Computed values

* CsHF (space group #12): hybrid DFT (HSE06) (remark: doubtful) harmonic mean of the directional hole effective masses 1.876 m0
* ordered Mg0.25Cd0.75Te0.25S0.75 (space group #8): DFT (r2SCAN) harmonic mean of the directional hole effective masses 0.414 m0, highest zone-center phonon frequency of the computed cell 335.6 cm^-1, ΔH_mix relative to MgCd3Te4 (I-42m) and MgCd3S4 (I-42m) 23.98 meV atom⁻¹
* Rb2SeI4 (space group I4/mmm): DFT (r2SCAN) harmonic mean of the directional hole effective masses 3.996 m0
* ordered Mg0.2Cd0.2Zn0.6Te (space group #160): DFT (r2SCAN) harmonic mean of the directional hole effective masses 0.335 m0
* ordered Sc0.2Ga0.8N (space group #119): MS0 harmonic mean of the directional hole effective masses 0.732 m0
* Na2MgZnSTe2 (space group Cm): TASK (remark: doubtful) harmonic mean of the directional hole effective masses 0.596 m0
* strontium lead oxide (Sr3PbO4) (space group #221): DFT (PBEsol) harmonic mean of the directional hole effective masses 0.159 m0, shear modulus (VRH average) 53.97 GPa, Young's modulus E in the Hill approximation 136.4 GPa, elastic tensor component C11 183.3 GPa, elastic tensor component C12 52.54 GPa
* Ag2Ga2STe3 (space group C2): DFT (PBEsol) harmonic mean of the directional hole effective masses 0.128 m0, shear modulus (VRH average) 18.44 GPa, Young's modulus E in the Hill approximation 49.52 GPa, Poisson's ratio (Hill) 0.343, polycrystalline longitudinal sound velocity 3.630 km/s
* MgSiAs2 (space group #33): DFT (PBEsol) harmonic mean of the directional hole effective masses 0.288 m0, shear modulus (VRH average) 26.59 GPa, Young's modulus E in the Hill approximation 69.79 GPa, Poisson's ratio (Hill) 0.312, polycrystalline longitudinal sound velocity 5.210 km/s
* Ca6SnO8 (space group Fm-3m): DFT-LDA harmonic mean of the directional hole effective masses 0.962 m0, shear modulus (VRH average) 76.03 GPa, Young's modulus E in the Hill approximation 187.7 GPa, elastic tensor component C11 229.8 GPa, elastic tensor component C12 62.02 GPa
* beryllium cadmium zinc selenide (BeCd2ZnSe4) (space group #160): DFT (PBEsol) harmonic mean of the directional hole effective masses 0.254 m0, shear modulus (VRH average) 20.66 GPa, Young's modulus E in the Hill approximation 55.43 GPa, elastic tensor component C11 83.68 GPa, elastic tensor component C12 40.62 GPa
* KCdCl2Br (space group P4/mmm): DFT (PBEsol) (remark: doubtful) harmonic mean of the directional hole effective masses 0.504 m0